orthorhombic Nb6Mo5Ru (0 0 1) surface in Immm, t_film = 20.3 Å by r2SCAN meta-GGA -> average nearest-neighbor distance 2.742 Å, z_max − z_min of the slab's atomic positions 18.02 Å, minimum interatomic distance 2.692 Å
Pd2Ni3PtSi4 in Amm2 by DFT (PBEsol) -> aggregate compressional wave velocity VP 5.551 km s⁻¹, speed of sound (shear waves, polycrystal) 2.533 km s⁻¹, ΘD (elastic) 366.6 K
monoclinic Ag2GeSeTe2 in Cm, lead at the germanium position (PbGe), 1 of 6 replaced by HSE06 hybrid DFT -> energy of substitution 0.22 eV
tetragonal ordered HgS0.25Se0.5Te0.25 in I-42m, neutral mercury-on-selenium antisite defect (HgSe), 32-atom supercell, referenced to the pure elements by vdW-DF3-opt1 (remark: doubtful: it includes the strain energy of another functional's geometry) -> formation energy E_f 1.61 eV